Crystal  Symmetry  System  Method  Result
Ba2CuO3  Immm  -0.8% biaxial strain in the (001) plane  r²SCAN  longest Cu bond length in the first coordination shell 2.042 Å; out-of-plane strain ε_⊥ for the (001) orientation 0.640 %
Au1 Co4 Cu5 Hf6  Amm2  under 12 GPa pressure  GGA-PBEsol  volume 14.2 A^3/atom